First-principles data

LuAgO in P4/nmm
functional: HSE
density of states within about 0.2 eV of the Fermi level: 0.152 states/eV per atom
shear modulus (Hill average): 28.89 GPa
Young's modulus (Hill average): 76.74 GPa
elastic constant C11: 124.5 GPa
elastic constant C12: 76.20 GPa
elastic constant C13: 40.90 GPa

MgMnNi4Au2N2 in I4/mmm, -3% biaxial strain in the (100) plane, other dimensions held
functional: GGA-PBEsol
remark: not the ground state
density of states within about 0.2 eV of the Fermi level: 0.506 states/eV per atom
spin polarisation near the Fermi level: -7.26 %
largest spin moment on one atom: 2.621 μB
energy relative to the unstrained cell: 30.14 meV/atom
mean in-plane stress, positive in tension: -15.27 GPa

L12 ScIr3
functional: DFT-LDA
density of states within about 0.2 eV of the Fermi level: 0.999 states/eV per atom
mean Fermi velocity: 4.133 10⁵ m/s

BaInGa3 in I-4m2, +3% biaxial strain parallel to (001)
functional: rev-vdW-DF2
density of states within about 0.2 eV of the Fermi level: 0.321 states/eV per atom
energy relative to the unstrained cell: 8.626 meV/atom
mean in-plane stress, positive in tension: 1.817 GPa

Ni2Te in Cmcm, +1% biaxial strain parallel to (010)
functional: HSE12
density of states within about 0.2 eV of the Fermi level: 0.387 states/eV per atom

V in Im-3m, +0.75% uniaxial strain along [111]
functional: BLYP
remark: doubtful: the average over energy may be far from the value at the Fermi level itself, and can even change the other way
density of states within about 0.2 eV of the Fermi level: 1.928 states/eV per atom

Ti4AuAg in Cmmm
functional: GGA-PBEsol
density of states within about 0.2 eV of the Fermi level: 0.639 states/eV per atom
shear modulus (Hill average): 50.33 GPa
Young's modulus (Hill average): 134.6 GPa
Poisson's ratio (Hill average): 0.338
longitudinal speed of sound in a polycrystal: 4.973 km/s
transverse speed of sound in a polycrystal: 2.463 km/s

LaYAuZn in F-43m
functional: HSE
density of states within about 0.2 eV of the Fermi level: 0.609 states/eV per atom
mean Fermi velocity: 5.118 10⁵ m/s
shear modulus (Hill average): 24.64 GPa
Young's modulus (Hill average): 65.70 GPa
elastic constant C11: 95.41 GPa
elastic constant C12: 50.68 GPa

La2AsTe in R-3m
functional: HSE
density of states within about 0.2 eV of the Fermi level: 0.365 states/eV per atom
mean Fermi velocity: 6.437 10⁵ m/s
shear modulus (Hill average): 35.90 GPa
Young's modulus (Hill average): 90.74 GPa
elastic constant C11: 110.4 GPa
elastic constant C12: 33.19 GPa

W2IrNi in Pmm2
functional: HSE12s
density of states within about 0.2 eV of the Fermi level: 0.489 states/eV per atom
mean Fermi velocity: 5.508 10⁵ m/s

Au5AgGa in P4/mmm
functional: GGA-PBEsol
remark: doubtful
density of states within about 0.2 eV of the Fermi level: 0.351 states/eV per atom

Au2In3Sb in R3m
functional: r²SCAN
density of states within about 0.2 eV of the Fermi level: 0.353 states/eV per atom
Drude plasma energy (mean over directions): 5.842 eV
Drude plasma energy (in the basal plane): 5.782 eV
Drude plasma energy (along c): 5.960 eV
resistivity times mean free path, ρλ (mean over directions): 14.49 10⁻¹⁶ Ω m²
resistivity times mean free path, ρλ (in the basal plane): 14.70 10⁻¹⁶ Ω m²